First-principles data

Pca2₁ Hf0.5Zr0.5O2 with 6.25% Lu on cation sites, compensated by vacancies on 1.56% of O sites, (001)-oriented film, ε = +2% (biaxial), one Hf15Zr15Lu2O63 special quasirandom structure, monodomain, x1 along the long cell axis, x3 along P referenced to fluorite / r²SCAN (remark: not checked against measurements) / d33,f along the film normal: -5.31 pm/V
Si, nearest-neighbor Zn_Si–Al_Si pair, charge state -1 / r²SCAN (remark: such values missed their lab check; one k-point can split like atoms by about 0.3 eV; the frozen core may make Si's shifts 10 to 20% too large) / Si 2p binding energy shift from the defect-free crystal in the initial-state approximation, for one atom 2.9 Å from the defect centre (lower value of 2 site types at this distance): -0.80 eV / average initial-state Si 2p core-level shift (CLS, binding-energy scale) from pristine bulk for 2 atoms in the shell 2.9 Å from the defect center, higher in value of the shell's 2 environments: -0.74 eV / mean initial-state Si 2p binding energy shift of 3 atoms at 3.1 Å from the defect centre, relative to the pristine crystal: -0.62 eV / mean initial-state Si 2p binding energy shift of 2 atoms at 4.0 Å from the defect centre, relative to the pristine crystal: -0.38 eV / mean initial-state Si 2p binding energy shift of 2 atoms at 4.1 Å from the defect centre, relative to the pristine crystal: -0.31 eV / mean initial-state Si 2p binding energy shift of 3 atoms at 4.7 Å from the defect centre, relative to the pristine crystal: -0.21 eV
single gas-phase pair of neutral S and Ta atoms, lowest-energy state found, zero impact parameter, as a function of c.m. collision energy / scalar-relativistic Hartree-Fock (remark: not checked against measurements) / closest-approach distance at 1000 eV: 0.578 Å / closest-approach distance at 3000 eV: 0.4085 Å
YAl3N4 in Cm, Fe on Y's site, an ordered alloy / DD-RSH-CAM (remark: less sure for a partly filled d or f shell; a charge may not be stable; the carriers may be the host's own; this method missed its lab check) / (+/3+) defect level above the top of the valence band: 0.06 eV / (+/3+) defect level below the bottom of the conduction band: 4.21 eV
bare Mo(110), bis(cyclopentadienyl)dihydridomolybdenum adsorbed on a full inhibitor layer of (dimethylamino)trimethylsilane (bound by SiMe3(NMe2) → SiC5H14N* + ½ H2; 2.0 per nm²), 1.54 nm² cell, gas at 10 Pa / transition-state theory on optB88-vdW//r²SCAN+rVV10 (remark: not checked against measurements; it binds more strongly between the inhibitors; rates may be too high at low temperature; with estimated vibrations) / log10(θ) at adsorption-desorption equilibrium for the intact molecule, 250 °C, reactions ignored: -6.5
single gas-phase pair of neutral Zr and Re atoms, lowest-energy state found, zero impact parameter, as a function of c.m. collision energy / scalar-relativistic LDA (remark: not checked against measurements; lacks spin-orbit coupling, which matters here) / closest-approach distance at 1 eV: 1.617 Å / closest-approach distance at 3 eV: 1.579 Å / closest-approach distance at 10 eV: 1.492 Å / closest-approach distance at 30 eV: 1.353 Å / closest-approach distance at 100 eV: 1.146 Å
reaction between adsorbed Si2H6 and one chlorine adatom yielding surface-bound SiH3SiH2 and HCl on the Si-terminated (011) face of IrSi (axes chosen so that b < a < c) / harmonic transition-state theory on optB88-vdW//rev-vdW-DF2 (remark: the same calculation in rev-vdW-DF2 missed its lab check on barriers) / log10 of the forward rate coefficient in s⁻¹ per surface site at 200 °C, for unit coverages of the reactants: -1.1 / log10 of the forward rate coefficient in s⁻¹ per surface site at 300 °C, for unit coverages of the reactants: 1.3 / log10 of the forward rate coefficient in s⁻¹ per surface site at 400 °C, for unit coverages of the reactants: 2.9
isolated slab with 7 metal-atom layers built from bulk P21/c HfO2 in the (110) orientation, pristine surface / r²SCAN+rVV10 (remark: not checked against measurements) / ⟨d_M–O⟩ for μ_2-O at the higher-E_vac surface: 2.01 Å / average net Bader charge of O with 2 cation neighbors at the face with the higher E_vac: -1.26 e / ⟨d_M–O⟩ for μ_3-O at the higher-E_vac surface: 2.16 Å / average net Bader charge of O with 3 cation neighbors at the face with the higher E_vac: -1.34 e
CO2 adsorbed on α-cristobalite SiO2(101) with 4.9 single silanols per nm², coverage 0.61 per nm², intact / r²SCAN+rVV10 / length of the shortest O-H···O H-bond, measured from the surface H atom to the acceptor: 1.99 Å / largest change in C-O bond length on adsorption: 0.002 Å
reaction RuO(PhEt)* → RuO* + PhEt* on Ru(0001), PhEt: ethylbenzene / rev-vdW-DF2 (remark: this method puts whole depositions too far uphill) / ΔE of reaction with adsorbates at infinite separation: -0.44 eV
4H-SiC in P63mc, vacancy of C next to a vacancy of Si, 4H polytype, charge -1, spin 1/2, on the quasi-cubic site of C and the quasi-cubic site of Si, about Cs symmetry, nucleus: Si with 4 C at 1.81 to 1.91 Å, 3.67 Å from the atom with the most spin, mean of 2 alike / DD-PBE0 on HSE06 geometries / N↑ − N↓ in the atom's Voronoi cell: 0.002 electrons
gas-phase dissociative electron attachment e⁻ + nOctSH → CH3CH2CH2CH2CH2CH2CH2CH2S⁻ + H, parent molecule: 1-octanethiol / B2GP-PLYP-D3(BJ)//ωB97X-D3(BJ) (remark: not checked against measurements) / reaction threshold energy from thermochemistry at 0 K: 1.66 eV
rutile TiO2 with 1 Al for Ti and 1 interstitial H in 8 formula units, lowest arrangement found, (101) film clamped to the lattice of SnO2, space group P1 / LDA (remark: not checked against measurements; for one orientation of the dopants) / strain energy relative to the unstrained cell: 140.6 meV per formula unit / mean of the two in-plane principal stresses (tension taken as positive): 12.3 GPa / in-plane strain ε_a imposed through the basal lattice constant (tensile > 0): 4.09 % / in-plane strain imposed via lattice parameter c (positive = tensile): 9.56 %
single gas-phase pair of neutral Zn and Tl atoms, state: lowest found, energy reference: free atoms / scalar-relativistic Hartree-Fock (remark: not checked against measurements) / interatomic potential at 0.35 Å: 8466.5 eV / interatomic potential at 0.4 Å: 5808.2 eV / interatomic potential at 0.45 Å: 4111.0 eV / interatomic potential at 0.5 Å: 2953.6 eV / interatomic potential at 0.6 Å: 1555.0 eV / interatomic potential at 0.7 Å: 870.9 eV
gas-phase reaction TeMe(NHMe) → TeMe + NHMe / a collision-limit estimate on r²SCAN-D4//PBE0-D3(BJ) (remark: not checked against measurements; spin-orbit coupling is treated only roughly) / log10 of the upper limit to the high-pressure-limit rate constant (s⁻¹) at 200 °C: -0.9 / log10 of the upper limit to the high-pressure-limit rate constant (s⁻¹) at 300 °C: 2.4 / log10 of the upper limit to the high-pressure-limit rate constant (s⁻¹) at 400 °C: 4.7
amorphous Si3N4 with 4.3 NH2 and 4.3 NH per nm², reaction benzaldehyde → C7H6O* (in which the surface's Si-N bond parts), 1.16 nm² cell / r²SCAN+rVV10 (remark: this method missed its lab check on barriers; its edge-sharing tetrahedra may be unusually reactive; one patch of a glass that a learned potential made; the slab has a lower form) / activation energy E_a referenced to the adsorbed state: 1.16 eV / transition-state energy relative to the separated reactants: 0.33 eV
amorphous phase of InGaZnO4 (270 K/ps quench), O atom (bonded to 2 In and 2 Zn; 2.57 Å from the defect) at interstitial H (charge -1; as H on metal; nearest metals Zn at 1.7 Å, In at 1.8 Å, Ga at 2.5 Å, Zn at 3.3 Å and Zn at 3.3 Å) / r²SCAN (remark: not checked against measurements; a learned potential made the glass; usually not the lowest form at this charge; without the cell's charged background, about 0.2 eV higher per unit of positive charge; with the core hole its sign may differ) / initial-state ΔBE(O 1s) vs. the O mean in the defect-free film: -0.09 eV / initial-state oxygen 1s core-electron binding energy minus that of the same atom without the defect: -0.10 eV
CaF2 in Fm-3m, Zn on Ca's site, with the pure elements as reservoirs / rev-vdW-DF2 with HSE06 band edges (remark: not checked against measurements) / midgap formation energy: 5.68 eV / most stable charge state with the Fermi level at midgap: 0.00 e
α-Al2O3 in R-3c, interstitial H next to interstitial O, charge 0, spin 1/2, about C1 symmetry, nucleus: Al with 6 O at 1.82 to 2.04 Å, 2.31 Å from the atom with the most spin / HSE (remark: this charge is never the stable one) / quadrupole coupling constant C_Q(²⁷Al): 6.55 MHz / EFG asymmetry parameter η: 0.77 / N↑ − N↓ in the atom's Voronoi cell: -0.006 electrons / s contribution to the site's PAW-sphere spin magnetisation: -0.002 electrons / p contribution to the site's PAW-sphere spin magnetisation: -0.003 electrons / integrated d spin density inside the atomic PAW sphere: -0.001 electrons
4H-SiC/SiO2 heterostructure formed on the polar faces (model no. 4), Si atom (bonded to 4 O at 1.59 to 1.63 Å; 5.5 Å into the amorphous SiO2 from the interface at the Si face (0001) of 4H-SiC) in a stack / HSE06 ΔSCF (remark: atoms' shifts narrowly missed their lab check; one small model of the interface; the frozen core made Si's shifts 12% too large in test molecules; includes this model's interface dipole) / silicon 2p binding energy minus its average over the interior of the 4H-SiC: 2.78 eV
gaseous Sn(OMe)3⁻, singlet, anion of: trimethoxotin / ωB97X-D3(BJ) / Hirshfeld charge on Sn: 0.26 e / Hirshfeld charge summed over the atoms of a single methoxo ligand: -0.42 e
In-terminated InP(001) capped with HfO2, Hf atom (bonded to 7 O at 2.07 to 2.34 Å; 3.8 Å into the amorphous HfO2 from the interface) in a stack / r²SCAN ΔSCF on HSE06 geometries (remark: atoms' shifts narrowly missed their lab check; one small model of the interface; the frozen core made Hf's shifts 21% too large in test molecules) / Hf 4f binding energy shift relative to the average inside the amorphous HfO2: 0.38 eV
the gas-phase reaction GaCl2(NMe2) → GaCl2 + NMe2 / a collision-limit estimate on r²SCAN-D4//PBE0-D3(BJ) (remark: not checked against measurements) / log10 of the upper limit to the high-pressure-limit rate constant (s⁻¹) at 200 °C: -11.5 / log10 of the upper limit to the high-pressure-limit rate constant (s⁻¹) at 300 °C: -6.1 / log10 of the upper limit to the high-pressure-limit rate constant (s⁻¹) at 400 °C: -2.3
amorphous In-Ga-Zn oxide (In:Ga:Zn = 3:1:1), O atom (bonded to 3 In and 1 Zn; 3.23 Å from the defect) at an O vacancy (charge +2; the missing O was bonded to 3 In; nearest metals In at 2.1 Å, In at 2.2 Å, In at 2.3 Å, In at 3.2 Å and In at 3.3 Å) / HSE06 on r²SCAN geometries (remark: such values missed their lab check; a learned potential made the glass) / ¹⁷O quadrupolar coupling constant C_Q: -1.70 MHz